First-principles data

We ran r2SCAN on a (001) slab of Ag5Ba2S6Y [#12] (remark: may be polar) and found that its surface energy is 0.62 J/m².
We ran r2SCAN on MoTaTi [#12] and found that its formation energy is -0.13 eV per atom.
When a (211) slab of Cu9Si2Zn2 [#217] is calculated with r2SCAN, the surface energy is 1.47 J/m².
In the lab, (NO)(BF4) (Pnma) shows a density of 2.185 g/cm³ (rhombic, 298 K). We ran r²SCAN+rVV10 on nitrosonium tetrafluoroborate [#62] and found that its density is 2.44 g/cm³, its energy above competing phases is -76 meV/atom and its cohesive energy is 4.57 eV/atom.
When BaSrPbSi3O9 [P-1] is calculated with r2SCAN, the shear modulus is 26 GPa and the Young's modulus is 68 GPa.
When BaCdMgSb2 [#62] (temperature: 300) is calculated with r2SCAN, the lattice thermal conductivity in its best direction at 300 K by the Boltzmann equation in r2SCAN is 1.25 W/(m K), the mean lattice thermal conductivity with one isotope of each element at 300 K by the Boltzmann equation in r2SCAN is 0.86 W/(m K), the share of the heat-carrying phonons' scattering that is by four-phonon collisions at 300 K by the Boltzmann equation in r2SCAN is 14.0 %, the free path beyond which half of the heat is carried at 300 K by the Boltzmann equation in r2SCAN is 10.2 nm, the lattice thermal conductivity along a at 300 K by the Boltzmann equation in r2SCAN is 0.59 W/(m K) and the lattice thermal conductivity along b at 300 K by the Boltzmann equation in r2SCAN is 1.25 W/(m K).
When Nb2O4Sr [#57] is calculated with r2SCAN, the shear modulus is 80.4 GPa and the Young's modulus is 207 GPa.
When Cd2TaN3 [Cmc21] is calculated with HSE06, the computed band gap is 2.23 eV.
When the (201) surface of Sc3ZrN3 [Cm] is calculated with PBEsol, the surface energy is 1.91 J/m².
When HfN2Sc [#194] is calculated with r2SCAN, the volume is 11.5 Å³ per atom.
When the (001) surface of ThZrSe6 [Pm] is calculated with r²SCAN+rVV10, the surface energy is 0.16 J/m².
When LiO2Ta [#194] is calculated with Boltzmann equation in r²SCAN, the share of the lattice thermal conductivity that is tunnelling between modes in r2SCAN at 300 K is 0.00 %, the ratio of the best direction's lattice thermal conductivity to the worst's at 300 K by the Boltzmann equation in r2SCAN is 4.50, the lattice thermal conductivity in its worst direction at 300 K by the Boltzmann equation in r2SCAN is 8.01 W/(m K), the mean width of the phonons, as a share of their frequency, in r2SCAN at 300 K is 1.6 % and the mean lattice thermal conductivity at 300 K by the Boltzmann equation in r2SCAN is 26.68 W/(m K).
When Rh2Te [#139] (spin-orbit: if heavy) is calculated with the Boltzmann equation for a metal (r²SCAN, scaled by Ziman's formula, with PBEsol's spin-orbit correction), the phonon-limited resistivity at 77 K by Ziman's formula in r2SCAN, with any correction for spin-orbit coupling is 2.60 μΩ cm.
When Zn4In5RhV2O18 [C2/m] is calculated with HSE06, the volume is 11.6 Å³ per atom.
When Rb3TlRe4Te10 [R3] (temperature: 300, mass of: Te, mass: 79.0) is calculated with Boltzmann equation in r²SCAN+rVV10, with Te's mass set to 79, the mean lattice thermal conductivity at 300 K by the Boltzmann equation in r2SCAN, with one element's mass changed is 0.21 W/(m K), the lattice thermal conductivity in its best direction at 300 K by the Boltzmann equation in r2SCAN, with one element's mass changed is 0.21 W/(m K), the lattice thermal conductivity in its worst direction at 300 K by the Boltzmann equation in r2SCAN, with one element's mass changed is 0.20 W/(m K), the ratio of the best direction's lattice thermal conductivity to the worst's at 300 K by the Boltzmann equation in r2SCAN, with one element's mass changed is 1.06, the mean lattice thermal conductivity with one isotope of each element at 300 K by the Boltzmann equation in r2SCAN, with one element's mass changed is 0.21 W/(m K) and the mean width of the phonons, as a share of their frequency, at 300 K by the Boltzmann equation in r2SCAN, with one element's mass changed is 5.40 %.
As measured, LiNb3O8 (P21/c) has a static permittivity of 34. We ran HSE06 on LiNb3O8 [C2/c] and found that its static dielectric constant is 31.0.